Calculated properties

MgHgSi2P4 (I-4, No. 82) was studied in r²SCAN, where its bulk modulus K equals 82 GPa.
LaPdHg (P-62m, No. 189) was studied in r²SCAN, where its modulus of elasticity in shear equals 25 GPa and its elastic modulus equals 69 GPa.